DFT results

rev-vdW-DF2 predicts that adsorbed MoO2(NH2)Cl2 on β-phase Mo2N(001) with a mixed Mo–N termination has a shortest adsorbate-surface Mo-Mo bond length of 2.73 angstrom, a nearest surface Mo distance from adsorbate Cl of 2.42 angstrom, a nearest surface Mo distance from adsorbate N of 2.12 angstrom, a nearest surface Mo distance from adsorbate O of 1.93 angstrom, a maximum Mo-Cl bond length within the adsorbate of 2.63 angstrom and a d(Mo–N) in the adsorbate of 2.17 angstrom.

rev-vdW-DF2 gives Mo(CO)3 adsorbed on Mo(321) a shortest adsorbate-surface Mo-Mo bond length of 2.58 angstrom, a nearest surface Mo distance from adsorbate C of 2.17 angstrom, a nearest surface Mo distance from adsorbate O of 2.11 angstrom, a maximum Mo-C bond length within the adsorbate of 2.20 angstrom and a maximum C-O bond length within the adsorbate of 1.41 angstrom.